SrLaFe2O6 (strontium lanthanum iron oxide) (P4/mmm), magnetic moments reversed on every other (001) plane
functional: DFT (PBEsol)
volume: 11.1 Å³ per atom

Zr2Ag intermetallic (I4/mmm), under 4.5 GPa
functional: DFT (PBE)
calculated band gap: 0.00 eV